Simulation summary

crystal & case & theory & remark & ν_harm [cm^-1] & harmonic frequency calculated in the 64-atom host supercell with one k-point [cm^-1] \\
\hline
Si-I & single vacancy neighboring hydrogen in an interstitial position, charge -1, C3v symmetry, local vibrational mode: the 2nd highest of 2, a bend or wag of H across its bond to Si, 2-fold degenerate & r2SCAN & the ground state's spin is unsure & 578 & 574 \\